When VCdAg2Te4 (space group I-42m) (-1% uniaxial strain along [001]) is calculated with HISS (remark: doubtful: it relaxed to a cell whose proportions differ from the given one's by over 8%), the calculated energy gap is 0.0 eV.
We ran HSEsol on lithium gallate (LiGaO2) (space group I-42d) and found that its calculated energy gap is 4.9 eV. In experiments on LiGaO2 (orthorhombic, Pna21), the band gap is 5.6 eV.